{"compound": "ordered Ta0.5Nb0.5S2", "space_group": "P-6m2", "method": "rVV10", "elastic tensor component C33 [GPa]": 51.30, "elastic tensor component C44 [GPa]": 13.56}
{"compound": "zincblende beryllium monosulfide", "system": "-1.5% uniaxial strain along [001]", "method": "MACE-MPA-0 (machine-learned potential)", "V/N [Å³/atom]": 14.3}
{"compound": "FeNi", "space_group": "R-3m", "method": "PW91", "calculated energy gap [eV]": 0.00}
{"compound": "Mo2WN3", "space_group": "P-6m2", "method": "r²SCAN", "DOS within ~0.4 eV of EF [states/eV per atom]": 0.434}